crystal; symmetry; system; theory; remark; vacuum work function [eV]
Pd2PtTe3Se3; R3, rhombohedral; sheet, 2 layers thick; r2SCAN+rVV10; doubtful; 4.5